Simulation summary

At the r²SCAN+rVV10 level, Zr2WTiTe8 (zirconium tungsten titanium telluride) in C2/m, No. 12 ((100) in-plane biaxial strain of -4.5%, no out-of-plane cell relaxation) shows a nearest-neighbor distance averaged over all atoms of 2.766 Å, a smallest first-neighbour distance of zirconium of 2.818 Å and a maximum distance from Zr to its first-shell neighbors of 2.857 Å.

At the DFT (PBEsol) level, La2Cu4P3 (lanthanum copper phosphide) in I-4m2, No. 119 (keeping the La2Pd4P3 lattice) shows a nearest-neighbor distance averaged over all atoms of 2.523 Å and a mean radius of the first coordination shell around the copper site of 2.453 Å.

According to r2SCAN meta-GGA, Sn5SiGe6 in P3m1 (-3% biaxial strain in the (0001) plane, other dimensions held) has a nearest-neighbor distance averaged over all atoms of 2.509 Å, a smallest first-neighbour distance of silicon of 2.489 Å and a maximum distance from Si to its first-shell neighbors of 2.581 Å.

At the DFT (PBEsol) level, MnFe2PtPd2 in P4mm (on the lattice of MnFe2PtNi2) shows a nearest-neighbor distance averaged over all atoms of 2.536 Å and a mean bond length between the Pd site and its 12 nearest neighbours of 2.562 Å.

According to r2SCAN meta-GGA, intermetallic LiZrPdGa in P-43m, No. 215 (keeping the LiZrPdAl lattice) has a nearest-neighbor distance averaged over all atoms of 2.720 Å and a mean bond length between the Ga site and its 8 nearest neighbours of 2.756 Å.

According to HSE06+D3, CS2 in P42/mnm, No. 136 ((001) in-plane biaxial strain of +2.25%, no out-of-plane cell relaxation) has a nearest-neighbor distance averaged over all atoms of 1.542 Å, a smallest first-neighbour distance of carbon of 1.542 Å and a maximum distance from C to its first-shell neighbors of 1.542 Å.

At the r2SCAN meta-GGA level, Cd2Mn2SSe3 in P1, No. 1 (+2.4% strain along [001], no Poisson relaxation) shows a nearest-neighbor distance averaged over all atoms of 2.544 Å, a smallest first-neighbour distance of sulfur of 2.476 Å and a maximum distance from S to its first-shell neighbors of 2.577 Å.

According to r2SCAN meta-GGA, B2AsBi in R3m, No. 160 (keeping the B2AsSb lattice) has a nearest-neighbor distance averaged over all atoms of 2.111 Å and a mean bond length between the Bi site and its 4 nearest neighbours of 2.248 Å.

At the r2SCAN meta-GGA level, full-Heusler MnCo2Ge ((001) in-plane biaxial strain of +1.6%, no out-of-plane cell relaxation) shows a nearest-neighbor distance averaged over all atoms of 2.489 Å, a smallest first-neighbour distance of germanium of 2.489 Å and a maximum distance from Ge to its first-shell neighbors of 2.489 Å.

According to DFT (PBEsol), Pd3Zn in Cmmm (on the lattice of Pd3Au) has a nearest-neighbor distance averaged over all atoms of 2.776 Å and a mean bond length between the Zn site and its 12 nearest neighbours of 2.777 Å.

According to r2SCAN meta-GGA, Ti3SiB in Cmcm, No. 63 (keeping the Ti3SiC lattice) has a nearest-neighbor distance averaged over all atoms of 2.229 Å and a mean bond length between the B site and its 6 nearest neighbours of 2.146 Å.

At the r2SCAN meta-GGA level, intermetallic RhSn2 in Cmce, No. 64 (+2% strain along [100], no Poisson relaxation) shows a nearest-neighbor distance averaged over all atoms of 2.778 Å, a smallest first-neighbour distance of rhodium of 2.775 Å and a maximum distance from Rh to its first-shell neighbors of 2.956 Å.

At the r2SCAN meta-GGA level, intermetallic NbRu2Al3 in P4/mmm, No. 123 (under +3.38% shear between [001] and [100]) shows a nearest-neighbor distance averaged over all atoms of 2.568 Å, a smallest first-neighbour distance of aluminum of 2.500 Å and a maximum distance from Al to its first-shell neighbors of 2.983 Å.

According to r2SCAN meta-GGA, TiNb2TaC4 (titanium niobium tantalum carbide) in P2/m, No. 10 (under +2.4% shear between [100] and [010]) has a nearest-neighbor distance averaged over all atoms of 2.199 Å, a smallest first-neighbour distance of niobium of 2.215 Å and a maximum distance from Nb to its first-shell neighbors of 2.253 Å.

According to DFT (PBEsol), a sheet of BiSbTe3 (+4% uniaxial strain along a shortest lattice vector, other dimensions held) has a nearest-neighbor distance averaged over all atoms of 3.022 Å, a thickness between the outermost atoms of 7.285 Å, a smallest first-neighbour distance of tellurium of 2.928 Å and a maximum distance from Te to its first-shell neighbors of 3.213 Å.

At the r2SCAN meta-GGA level, Pd5GeP in P4/mmm (on the lattice of Pd5SnP) shows a nearest-neighbor distance averaged over all atoms of 2.549 Å and a mean bond length between the Ge site and its 12 nearest neighbours of 2.835 Å.

According to DFT (PBEsol), NpCu4Al8 in I4/mmm (+4.5% biaxial strain in the (001) plane, other dimensions held) has a nearest-neighbor distance averaged over all atoms of 2.676 Å, a smallest first-neighbour distance of neptunium of 3.160 Å and a maximum distance from Np to its first-shell neighbors of 3.467 Å.

According to HSE06 hybrid DFT, Pb2Hf7O16 in R-3 (+5.4% shear strain between [1-100] and [0001]) has a nearest-neighbor distance averaged over all atoms of 2.099 Å, a smallest first-neighbour distance of oxygen of 2.015 Å and a maximum distance from O to its first-shell neighbors of 2.771 Å.

At the DFT (PBEsol) level, ordered MnAl0.5Ga0.5 in P4/mmm, No. 123 (keeping the Mn2CuGa lattice) shows a nearest-neighbor distance averaged over all atoms of 2.584 Å and a mean bond length between the Al site and its 12 nearest neighbours of 2.598 Å.

According to HSE06 hybrid DFT, K3TaSeTe3 in R3m, No. 160 (+1% strain along [0001], no Poisson relaxation) has a nearest-neighbor distance averaged over all atoms of 2.807 Å, a smallest first-neighbour distance of selenium of 2.360 Å and a maximum distance from Se to its first-shell neighbors of 2.360 Å.

At the r2SCAN meta-GGA level, In4AlN4Sb in R3m, No. 160 ((0001) in-plane biaxial strain of +2%, no out-of-plane cell relaxation) shows a nearest-neighbor distance averaged over all atoms of 2.163 Å, a smallest first-neighbour distance of aluminum of 1.863 Å and a maximum distance from Al to its first-shell neighbors of 2.056 Å.

At the r2SCAN meta-GGA level, orthorhombic CsPbBr3 in Pnma, No. 62 (+2% strain along [001], no Poisson relaxation) shows a nearest-neighbor distance averaged over all atoms of 3.125 Å, a smallest first-neighbour distance of lead of 2.876 Å and a maximum distance from Pb to its first-shell neighbors of 3.253 Å.

According to r2SCAN meta-GGA, ordered CdS0.25Te0.75 in R3m, No. 160 (keeping the Hg4STe3 lattice) has a nearest-neighbor distance averaged over all atoms of 2.739 Å and a mean bond length between the Cd site and its 4 nearest neighbours of 2.786 Å.

According to r2SCAN meta-GGA, intermetallic Cr2Ir in Fd-3m, No. 227 ((001) in-plane biaxial strain of +1%, no out-of-plane cell relaxation) has a nearest-neighbor distance averaged over all atoms of 2.489 Å, a smallest first-neighbour distance of iridium of 2.754 Å and a maximum distance from Ir to its first-shell neighbors of 2.891 Å.